Computed values

transition-state theory on rev-vdW-DF2//r²SCAN+rVV10 (no better than guessing on published processes) gives the initial uptake of isopropoxodimethylaluminium after the inhibitor aniline (100 Pa; a layer with a one-molecule gap in each cell wherever it stays) on bare Ru(0001) versus amorphous Al2O3 with 7.2 OH per nm² (precursor at 10 Pa) (remark: this method missed its lab check on sticking probabilities; first steps on ideal surfaces, not a film's selectivity; one patch of a glass that a learned potential made; the slab has a lower form; this approach missed its lab check on selectivity; uptake on Ru(0001) may be too high) a log10 of the uptake rate on Ru(0001) over that on Al2O3 (150 °C) of 0.0, a log10 of the uptake rate on Ru(0001) over that on Al2O3 (250 °C) of 0.0 and a log10 of the uptake rate on Ru(0001) over that on Al2O3 (350 °C) of -0.7.